Calculated properties

Calculations on an In atom (with a share of the trapped electrons; neighbours O at 2.18, 2.19, 2.20 and 2.22 Å; nearest metal In at 2.85 Å; 2.13 Å from the defect) at an O vacancy holding one H (charge -1; as H on metal; the missing O was bonded to 2 In and 1 Ga; nearest metals In at 1.9 Å, Ga at 1.9 Å, In at 2.1 Å, Zn at 3.9 Å and Zn at 3.9 Å) in a-InGaZnO4 (low density, 5.53 g/cc) with LAK ΔSCF on r2SCAN geometries (remark: not checked against measurements; a learned potential made the glass; metals trap two of the electrons, and in HSE06 such forms are almost never as stable as charge +1; without the cell's charged background, about 0.2 eV higher per unit of positive charge) yield an In 3d core-level binding energy shift relative to the In average in the defect-free film of -0.45 eV.

Calculations on a Sn dopant on an In site in bixbyite In2O3 (Ia-3) (charge +1, on the In site with 6 O at 2.18 Å, atom: In with 6 O at 2.12 to 2.27 Å, 3.4 Å from the defect) with PBEsol ΔSCF on r2SCAN geometries (remark: such values missed their lab check, which had only other elements) yield an In 3d core-level shift relative to the same site in the perfect crystal of 0.41 eV and an In 3d core-level shift with respect to the site-averaged pristine bulk value of 0.43 eV.

With HSE06 ΔSCF on r2SCAN geometries, we obtain for an In atom (neighbours O at 2.11, 2.12, 2.22, 2.35 and 2.37 Å; H at 1.94 Å; nearest metal In at 3.29 Å; 1.94 Å from the defect) at an O vacancy holding one H (charge +1; as H on metal; the missing O was bonded to 3 In; nearest metals In at 1.9 Å, In at 2.2 Å, In at 2.8 Å, In at 3.3 Å and In at 3.6 Å) in a-In–Ga–Zn–O with cation ratio In:Ga:Zn = 10:1:1 (remark: not checked against measurements; a learned potential made the glass; without the cell's charged background, about 0.2 eV higher per unit of positive charge) an In 3d core-level binding energy shift relative to the In average in the defect-free film of 0.24 eV.

With HSE06 ΔSCF on r2SCAN geometries, we obtain for an In atom (with a share of the trapped electrons; neighbours O at 2.05, 2.12, 2.14 and 2.41 Å; nearest metal Zn at 2.90 Å; 1.98 Å from the defect) at an O vacancy (charge 0; the missing O was bonded to 1 In and 3 Zn; nearest metals Zn at 1.7 Å, Zn at 1.8 Å, In at 2.0 Å, Zn at 2.4 Å and In at 3.3 Å) in amorphous In-Zn-O with In:Zn = 1:3 (remark: not checked against measurements; a learned potential made the glass) an In 3d core-level binding energy shift relative to the In average in the defect-free film of -0.07 eV.